When an O atom (bonded to 3 In; 3.65 Å from the defect) at an O vacancy with one H 2.9 Å away (charge -1; as H on metal; the missing O was bonded to 1 In and 2 Ga; the metals nearest to the vacant site are Ga at 1.4 Å, Ga at 1.6 Å, In at 2.2 Å, Ga at 2.8 Å and Ga at 3.5 Å) in amorphous InGaZnO_x (In/Ga/Zn molar ratio 2/3/1) is calculated with DFT (r2SCAN) (remark: not checked against measurements; a learned potential made the glass; metals trap two of the electrons, and in HSE06 such forms are almost never as stable as charge +1; without the cell's charged background, about 0.2 eV higher per unit of positive charge; with the core hole its sign may differ), the initial-state O 1s binding-energy shift (relative to its element's mean in the defect-free film) is -0.35 eV and the initial-state O 1s binding-energy shift (relative to the same atom without the defect) is 0.03 eV.